First-principles data

According to LAK, SnGa5Ba5 in P-6m2 (r2SCAN structure) has a mean Fermi velocity of 5.00 ×10⁵ m/s. According to r²SCAN+rVV10, a 5-atom Ag cluster on bare GaN(10-10) (lowest heaped or upright form) has a shortest Ag-Ag distance within the cluster of 2.64 Å, a shortest distance to a surface N atom of 2.15 Å, a net Bader charge on the cluster of 0.34 e, a net Hirshfeld spin moment on the cluster of 0.3 μB and an adhesion energy against the free cluster frozen in this shape (positive if bound) of 5.89 eV. At the r²SCAN+rVV10 level, a freestanding HfO2 membrane with (010) faces and 4 cation layers, derived from the polar oIII polymorph (Pca2_1) (polar axis c, bare) (remark: this method missed its lab check; it may have no barrier to the lower form; only metastable) shows a change from the bulk in the spacing between cation layers 1 and 2 (counted from the surface, mean of both faces) of -3.7 % and a change from the bulk in the spacing between cation layers 2 and 3 (counted from the surface, mean of both faces) of 0.4 %. According to HSE06-D3(BJ)//r²SCAN+rVV10 with a CCSD(T) cluster correction, the etch step (*O)3Si(OCH3) + HCl(g) → (*O)3SiCl + CH3OH(g) (HCl replacing OCH3) on α-cristobalite SiO2(101) surface with 4.9 single silanols/nm² (1.63 nm² cell) (remark: not checked against measurements) has an adsorption energy before reaction (negative if bound) of -0.38 eV, a reaction energy (from the separated reactants to the separated products) of 0.28 eV, a reaction energy (from the separated reactants to the adsorbed products, before desorption) of 0.00 eV and a desorption energy of the gaseous product of 0.28 eV. At the transition-state theory on optB88-vdW//r²SCAN+rVV10 level, MoO2Cl2 adsorbed on a full inhibitor layer of ethanol (bound by EtOH + OH* → C2H5O* + H2O; 4.1 per nm²) on amorphous TiO2 surface bearing 4.1 OH groups per nm² (1.46 nm² cell, gas at 10 Pa) (remark: not checked against measurements; one patch of a glass that a learned potential made; with estimated vibrations) shows a log10 of the equilibrium fractional coverage by the intact molecule, ignoring reactions (400 °C) of -5.8. According to ωB97M-V//ωB97X-D3(BJ), gaseous CF3OCF=CF2 (name: perfluoro(methyl vinyl ether)) has a vertical ionization energy of 10.43 eV, an adiabatic ionization energy of 9.41 eV and an adiabatic electron affinity of 0.30 eV. According to ωB97X-D3(BJ), the reactant complex of the gas-phase reaction MoO2Br2 + Si(NH2)(OSiH3)3 → MoO2(NHSi(OSiH3)3)Br + HBr (singlet; second reactant: a molecular model of an amino group on oxide; surface modeled: silicon oxynitride) has an entropy at 298 K and 1 bar relative to the separated reactants of -241.6 J/(mol K), a Mo-O distance (additional bond between the two reactants) of 2.45 Å, a Mo-O Mayer bond order (additional bond between the two reactants) of 0.15 and a total Hirshfeld charge on the first reactant's atoms of -0.14 e. At the ωB97M-V//ωB97X-D3(BJ) level, the gas-phase dissociation As(NMe2)2⁺ → As(NMe2) + NMe2⁺ (remark: not checked against measurements; a ground state's spin is unsure; the ion is taken intact, though it has a lower isomer) shows a dissociation energy at 0 K of 5.31 eV. According to r²SCAN+rVV10 + transition-state theory with a kT/h prefactor, a regular Si-O bond near the interface of amorphous ZrO2 on amorphous SiO2 (1.4 Å into the amorphous SiO2 from interface 1, total charge 0, reaction: Si-O + H2 → Si-H + H-O) (remark: one path at one site in one model; the products have a lower arrangement; not checked against measurements) has a log10 of the zero-point-corrected reverse rate per second (at 125 °C) of 2.1 and a log10 of the zero-point-corrected reverse rate per second (at 400 °C) of 6.8. According to r²SCAN+rVV10, a single Cu adatom on the Mo(110) surface whose outermost layer is one-quarter Ge (remark: the added element's arrangement is assumed) has a distance to the nearest Mo atom (at its lowest site) of 2.58 Å, a height above the clean surface's outermost atom (at its lowest site) of 1.73 Å, a Bader charge (at its lowest site) of -0.24 e and a magnitude of its Hirshfeld spin moment (at its lowest site) of 0.00 μB. At the r²SCAN-D4//PBE0-D3(BJ) level, the gas-phase reaction SbCl2 → SbCl + Cl shows a bond dissociation enthalpy at 298 K of 320.9 kJ/mol. At the r²SCAN-D4//PBE0-D3(BJ) level, the gas-phase reaction Ru(thd)2(CO)2 → Ru(thd)(CO)2 + thd (thd: 2,2,6,6-tetramethyl-3,5-heptanedionato) (remark: not checked against measurements) shows a bond dissociation enthalpy at 298 K of 334.5 kJ/mol. At the ωB97M-V//ωB97X-D3(BJ) level, gaseous InEt (name: ethylindium) (remark: more diffuse functions might bind the anion more) shows a change in the anion's energy on relaxing from the neutral's geometry of -0.05 eV. According to r²SCAN ΔSCF, the O atom (of those within 4 Å) whose 1s level changes most at an O vacancy holding one H (charge -1; with two electrons trapped on metals) in amorphous indium gallium zinc oxide with an atomic ratio of In:Ga:Zn = 1:3:6 (remark: not checked against measurements; a learned potential made the glass; without the cell's charged background, about 0.2 eV higher per unit of positive charge; some sites may ionize in a larger cell; some sites aren't minima in HSE06; some sites include a lasting rearrangement of the glass; most sites are probably less stable than at charge +1) has a core-level O 1s binding-energy shift (relative to its element's mean in the defect-free film, mean over 12 sites) of -0.43 eV, a core-level O 1s binding-energy shift (relative to its element's mean in the defect-free film, lowest of 12 sites) of -1.07 eV and a core-level O 1s binding-energy shift (relative to its element's mean in the defect-free film, highest of 12 sites) of 0.18 eV. According to HSE06 on r²SCAN+rVV10 geometries, tetragonal (P42/nmc) Hf0.5Zr0.5O2:Gd with Gd at a cation-site fraction of 6.25% and compensating V_O at an O-site fraction of 1.56% (clamped to the polar phase's (001) plane at -3% biaxial strain, in its own lowest orientation, one quasi-random Hf15Zr15Gd2O63 cell) (remark: not checked against measurements; 4f levels left out) has a calculated band gap (counting any defect levels) of 5.71 eV. At the RPBE on r²SCAN+rVV10 geometries level, one Ga atom on free-standing pristine hexagonal bilayer SiO2 (remark: not checked against measurements) shows a barrier to pass through the sheet from where it lands of 1.19 eV.